At the MACE-MPA-0 (machine-learned potential) level, Sn2PbS2Se (space group Cmcm) (remark: doubtful: the cell and its end members may not have kept one structure) shows a Pb3S2Se–Sn3S2Se mixing energy (I4/mmm endmembers as reference) of -0.202 meV per atom.